DFT results

| Formula | Space group | System | Method | Remark | Result |
|---|---|---|---|---|---|
| Ba<sub>4</sub>Bi<sub>4</sub>Ga<sub>3</sub>In | P3m1 | - | PBEsol | doubtful: the gap is so narrow that the bands may be inverted | electron effective mass 0.38 electron masses |
| Ti6CN2O3 | C2/m | (100) surface, 12.8 Å film | HSE06 | - | density of states within about 0.2 eV of the Fermi level 0.355 states/eV per atom |
| Pb<sub>3</sub>SeTe<sub>2</sub> | P4/nmm | - | HSE06 | - | formation energy -0.5 eV per atom |
| AgBiP<sub>2</sub>Se<sub>6</sub> | R-3 | atomically thin sheet, 2 layers | LDA | - | ionization energy 5.7 eV |
| BaAu2GaGe | P4/nmm | (100) surface, 4.6 Å film | HSE12s+SOC | doubtful | work function 3.0 eV |
| Ge2HfTiO6 | R3m | (11-20) surface, 11.2 Å film | HISS | - | computed smallest direct gap 2.728 eV |
| S<sub>4</sub>SeTeZn<sub>6</sub> | Cm | - | B3LYP | - | computed widest gap near the Fermi level 2.210 eV; computed gap between filled and empty levels 2.210 eV |
| Bi<sub>2</sub>SSe<sub>2</sub> | - | neutral selenium vacancy (VSe) (6-fold site) in a sheet, 35-atom cell, from the pure elements | r2SCAN | - | formation energy 2.1 eV |